DFT results

Q: What does WC give for lanthanum iron silicide (LaFe2Si) [P63/mmc]?
A: The theoretical E_gap is 0.00 eV.

Q: What does DFT-PBEsol give for YAl2N3 [Amm2]?
A: The V/N is 12.4 A^3/atom.

Q: What does DFT-r2SCAN give for hafnium tantalum ruthenium nitride (Hf3Ta2RuN6) [P3m1]?
A: The D(E) averaged from about 0.4 eV below to about 0.4 eV above EF is 0.284 states/eV per atom.

Experimentally, unstrained NbTe2 (phase not stated) has a band gap of 0 eV (metallic, no gap).
Task: estimate the HISS result for 1T-NbTe2 (-2.4% axial strain along [11-20] at fixed cross-section).
Answer: theoretical E_gap 0.00 eV

Task: estimate the SevenNet-0 (machine-learned potential) result for yttrium nickel aluminum germanide (Y2NiAl4Ge2) [I4/mmm] (remark: without LO-TO splitting).
Answer: highest phonon wavenumber at q = 0 (without LO–TO splitting) 302 cm-1

Task: estimate the DFT-PBEsol result for CaSn2Te3 [P-3m1] (remark: without LO-TO splitting).
Answer: highest phonon wavenumber at q = 0 (without LO–TO splitting) 185 cm-1

Task: estimate the DFT-HSE06 result for rubidium ytterbium selenide (RbYbSe2) [R-3m] ((0001) plane strained biaxially by +1%, remaining dimensions unchanged) (remark: doubtful: two programs disagree under PBEsol).
Answer: mean NN distance 3.003 Å, shortest Se–neighbor distance in the first coordination shell 2.854 Å and longest Se–X distance (X = first-shell neighbor) 2.854 Å

Task: estimate the DFT-r2SCAN result for LaZn3Al [I4mm] (-0.8% uniaxial strain along [110]).
Answer: D(E) averaged from about 0.2 eV below to about 0.2 eV above EF 0.396 states/eV per atom, strain energy 0.476 meV per atom and σ (uniaxial, tension positive) -0.873 GPa

Q: What does DFT-r2SCAN give for intermetallic TaSn [P63/mmc] (remark: without LO-TO splitting)?
A: The highest phonon wavenumber at q = 0 (without LO–TO splitting) is 232 cm-1.

Task: estimate the DFT-r2SCAN result for intermetallic W5Mo4 [I4/mmm] (+3% uniaxial deformation along [110]).
Answer: D(E) averaged from about 0.2 eV below to about 0.2 eV above EF 0.464 states/eV per atom, strain energy 15.51 meV per atom and σ (uniaxial, tension positive) 10.49 GPa

Task: estimate the DFT-PBEsol result for ordered Na0.5Li0.5BC [P-6m2] (+3% axial strain along [0001] at fixed cross-section).
Answer: strain energy 4.473 meV per atom and σ (uniaxial, tension positive) 5.761 GPa

Q: What does DFT-HSE06 give for intermetallic Zr2Co3Ni [R-3m]?
A: The V/N is 13.3 A^3/atom.

Q: What does DFT-HSE06 give for In2Al4As3P3 [P3m1]?
A: The theoretical minimum direct band gap is 1.873 eV and the directional harmonic mean hole mass ⟨1/mh*⟩⁻¹ is 0.296 m0.

Q: What does PET-OMat-S (machine-learned potential) give for Ir8Ni [I4/mmm]?
A: The wavenumber of the lowest-lying optical phonon at the Brillouin zone centre (negative if imaginary) is 105.3 cm-1.

Q: What does DFT-PBEsol give for MnTaMoIr [P4/nmm] (remark: doubtful)?
A: The magnetocrystalline anisotropy per atom (positive favours an easy axis over an easy plane) is 0.236 meV per atom and the MCA energy density (+ easy axis, − easy plane) is 2.557 MJ/m³.

Task: estimate the DFT-HSE06 result for zirconium niobium boride (Zr2NbB4) [Immm] (remark: doubtful: it includes the strain energy of another functional's geometry).
Answer: heat of formation -0.87 eV per atom